Computed values

At the DFT (PBE) level, tantala in Pmmn, no. 59 shows a density of 7.398 g/cm³, a mean distance to the nearest neighbour of 1.923 Å, a lattice constant a of 3.870 Å, a lattice constant b of 13.13 Å, a lattice constant c of 3.905 Å and a shortest distance from Ta to another atom of 1.884 Å. Measurements on Ta2O5 (phase not stated) find a density of 8.02 g/cm³.